Simulation summary

Formula; Symmetry; Theory; Result
Al₆Cu₆Mg; Immm; r2SCAN; "Cu-3d N(E_F) per eV per Cu atom 0.092; Al-3p N(E_F) per eV per Al atom 0.32"
Sc12TiAl3; P4/mmm; r2SCAN; "number of electrons in occupied 3d states per Sc atom 1.9; centre of gravity of the occupied Sc 3d states with respect to the Fermi energy -1.02 eV; number of electrons in occupied 3d states per Ti atom 2.8; centre of gravity of the occupied Ti 3d states with respect to the Fermi energy -0.78 eV; number of electrons in occupied 3p states per Al atom 2.8; centre of gravity of the occupied Al 3p states with respect to the Fermi energy -1.82 eV"
KInCl3; P-3; r2SCAN+rVV10; normalized first moment of the occupied Cl 3p projected density of states about the VBM -1.86 eV
Fe₅Si₃; P6₃/mcm; r2SCAN; "unscreened Drude plasma frequency ħω_p 1.64 eV; solar absorptance at zero transmittance 48 %; light transmittance τ_v of a 10 nm layer 25 %; absorptive part ε_2 of the interband dielectric function averaged from 800 to 2500 nm 32"